We ran r2SCAN on Ni2Co2MgY (Imm2, no. 44) and found that its FM stabilisation energy with both spin configurations on a common structure is 43.4 meV per magnetic atom, its change in the magnetic energy difference (antiparallel minus parallel) per 1% volume increase is 0.38 meV per magnetic atom, its ratio of magnetic moment magnitudes, parallel to antiparallel spin order is 1.08 and its relative volume excess of the ferromagnetic state over the antiparallel spin state is 0.12 %.

When CrCs2Se3 (Cmcm, no. 63) is calculated with r2SCAN, the FM stabilisation energy with both spin configurations on a common structure is 7.3 meV per magnetic atom, the change in the magnetic energy difference (antiparallel minus parallel) per 1% volume increase is -0.14 meV per magnetic atom, the ratio of magnetic moment magnitudes, parallel to antiparallel spin order is 1.00 and the relative volume excess of the ferromagnetic state over the antiparallel spin state is -0.05 %.